formula	symmetry	case	theory	Debye temperature from elastic constants [K]
Sc4BS3	Cmmm	-	PBEsol	587.1
Ta6CN5	Amm2	-	PBEsol	539.6
orthorhombic In2B2AsSb3	Pmm2	-	PET-OMAD-S (machine-learned potential)	245.1
monoclinic ordered MgS0.5Se0.25Te0.25	Cm	-	r²SCAN	404.1
trigonal CsRhSe2	P-3m1	-	PBEsol	245.9
rhombohedral ordered Al0.4In0.4Ga0.2N	R-3m	-	PBEsol	667.2
RbNaSc2S4	P-6m2	-	PBEsol	374.1
Ba2Ag5BiSe6	C2/m	-	PET-MAD-S 1.6+D3(BJ) (machine-learned potential)	191.3
monoclinic ordered Sc0.5Al0.5N	P2/m	-	r²SCAN	970.6
orthorhombic SrCaNi2Zn	Imm2	-	PBEsol	287.7
orthorhombic SnGe8Si3	Pmm2	-	PET-MAD-S 1.6 (machine-learned potential)	336.4
monoclinic CaPb2WO6	C2/m	-	MACE-MPA-0 (machine-learned potential)	290.0
orthorhombic HfPtSi	Imm2	-	PET-OMAD-S (machine-learned potential)	330.1
tetragonal Sr2MgCu	P4mm	-	HSE06	203.2
tetragonal Li3AgBr2	I4/mmm	-	PBEsol	233.6
rhombohedral Ga6Si5	R-3c	-	HSE06	446.3
tetragonal ordered Ca0.25Sr0.75S	P4/mmm	-	PBEsol	358.5
hexagonal AgTlTe	P-6m2	-	MACE-MPA-0 (machine-learned potential)	113.5
orthorhombic Hf3TaC4	Pmmm	-	PBEsol	572.0
orthorhombic ordered Ga0.6In0.4As0.8Sb0.2	Imm2	-	PBEsol	267.3
YRhC2	Amm2	-	HSE06	478.9
trigonal ordered CuAl0.5Ga0.5O2	P-3m1	superlattice period 1 + 1	PBEsol	536.0
tetragonal BeZnS2	I-42d	-	PBEsol	482.8
hexagonal TaAl	P63/mmc	-	r²SCAN	410.0